Task: estimate the optB88-vdW//rev-vdW-DF2 result for the elementary step Ta(NH3)Br2* → Ta(NH2)Br2* + H* on the N-terminated (10-11) surface of ε-phase TaN (remark: this method puts whole depositions too far uphill).
Answer: reaction energy relative to isolated adsorbed species, without coadsorbate interactions -1.37 eV